DFT results

Calculations on the mean line of the regular C atoms inside the 4H-SiC in a stack of 4H-SiC/SiO$_{2}$ heterostructure formed on the polar faces (model no. 3) with HSE06 ΔSCF (remark: one small model of the interface) yield a core-level C 1s binding energy (from the valence band maximum of 4H-SiC, calibrated to one measured line) of 281.51 eV.
With PBE0-D3(BJ) on r2SCAN+rVV10 geometries, we obtain for one CH4 molecule in low-density amorphous SiO$_{2}$ (at one cell's bottleneck, in a ring of 10 Si and 10 O atoms, centred 2.79 Å from the nearest atom of the undisturbed glass, closest contact H to O 2.42 Å) (remark: not checked against measurements; the glass is a bond-switching model) a barrier to permeation (highest point of the easiest path through the glass, relative to the free gas) of -0.03 eV and a barrier to diffusion (highest point of the easiest path through the glass, relative to the lowest site) of 0.29 eV.
With r2SCAN+rVV10, we obtain for wurtzite Al$_{0.67}$Sc$_{0.33}$N containing 33.3 at.% gallium relative to total cations (stress-free, one quasi-random Sc16Al16Ga16N48 cell) a mean Born effective charge of N (perpendicular to c) of -2.79 e and a mean Born effective charge of N (along c) of -2.94 e.
With DFT (PBEsol), we obtain for randomly placed Al atoms on W sites in W2N (I41/amd) (12.0 per 100 lattice sites, or 18% of the W sites) a density of states at the Fermi level of 0.41 states/(eV atom).
Calculations on an O atom (bonded to 1 In, 2 Ga and 1 Zn at 1.83 to 2.25 Å) in a-InGaZnO (In:Ga:Zn = 2:1:1) (defect-free, quenched sample 6) with HSE06 on r2SCAN geometries (remark: such values missed their lab check; a learned potential made the glass) yield a quadrupole coupling C_Q of ¹⁷O of 3.74 MHz.
Calculations on SiO/CoSi(100) with mixed Co/Si termination with optB88-vdW//rev-vdW-DF2 (remark: the same calculation in rev-vdW-DF2 missed its lab check on binding energies) yield a harmonic free energy of adsorption at 10 Pa (200 °C) of -1.17 eV, a harmonic free energy of adsorption at 10 Pa (300 °C) of -0.92 eV and a harmonic free energy of adsorption at 10 Pa (400 °C) of -0.68 eV.
With ωB97X-D3(BJ), we obtain for gaseous Ru(allyl)Cl(CO)3⁻ (doublet, rearranged, anion of: (allyl)tricarbonylchlororuthenium) a Hirshfeld charge on the Ru atom of 0.26 e, a Hirshfeld charge on the Cl atom of -0.43 e, a Hirshfeld spin population on the Ru atom of 0.57 and a Hirshfeld spin population on the Cl atom of 0.06.
With r2SCAN-D4//ωB97X-D3(BJ), we obtain for gaseous GeHI (name: iodogermylene) (remark: not checked against measurements; probably a little low, as the bonds to iodine come out too short) a vertical electron affinity of 1.47 eV and an anion vertical detachment energy of 1.71 eV.
With r2SCAN+rVV10, we obtain for Ti(OMe)4 adsorbed on β-Si3N4(0001) with 6.0 NH2 and 6.0 NH per nm² (coverage 0.67 per nm², intact) a deformation energy of the surface of 0.33 eV, a deformation energy of the adsorbate of 0.54 eV, an interaction energy of the deformed adsorbate and surface of -1.87 eV and a nonlocal dispersion term of the adsorption energy of -0.46 eV.
Calculations on the isolated neutral Mg–Pb diatomic system (lowest electronic state found, relative to the separate atoms) with scalar-relativistic LDA (remark: not checked against measurements) yield an interaction energy (0.6 Å apart) of 824.0 eV, an interaction energy (0.7 Å apart) of 494.2 eV, an interaction energy (0.8 Å apart) of 311.7 eV and an interaction energy (0.9 Å apart) of 199.7 eV.
Calculations on the band of the bend of NH bonded to three Ti (the highest in wavenumber of 3 such; 3 modes per cell) on TiN(111), with a full layer of NH in the places of the next N (0.9 nm² cell) with r2SCAN+rVV10 (remark: not checked against measurements; an idealized termination) yield an infrared intensity (per cell, field normal to the surface) of 0.0 km/mol.
Calculations on an interstitial H$_{2}$ molecule in 1:4:1 amorphous In-Ga-Zn oxide (ratio In:Ga:Zn) (mean over sites beside voids, Fermi level at the conduction band minimum, against H2 gas) with hybrid DFT (HSE06) (remark: a learned potential made the glass; not checked against measurements) yield a formation energy (charge 0, where H2 stays whole) of 0.30 eV.
Calculations on SiH3N(CH3)2 adsorbed on Mo(111) with optB88-vdW//rev-vdW-DF2 (remark: the same calculation in rev-vdW-DF2 missed its lab check on binding energies; some starts fell apart, so it may be short-lived) yield a harmonic free energy of adsorption at 10 Pa (200 °C) of -0.91 eV, a harmonic free energy of adsorption at 10 Pa (300 °C) of -0.63 eV and a harmonic free energy of adsorption at 10 Pa (400 °C) of -0.36 eV.
Calculations on wurtzite GaN with Zn on 4.17% of the cation sites and O on 4.17% of the anion sites (stress-free, one quasi-random Ga46Zn2N46O2 cell, uniform polarization reversal through the layered hexagonal structure) with DFT (r2SCAN) yield a spontaneous polarization (half the charge switched along c) of 131.3 μC/cm².
With optB88-vdW//rev-vdW-DF2, we obtain for MoOCl* → MoCl* + O* on the Si-terminated Mo$_{5}$Si$_{3}$(110) surface (remark: this method puts whole depositions too far uphill) a reaction energy (each species adsorbed separately) of -0.31 eV.
With optB86b-vdW on r2SCAN geometries, we obtain for a substitutional Co impurity in Ir (Fm-3m, no. 225) (remark: not checked against measurements) a solution energy (against bulk Co) of 0.01 eV.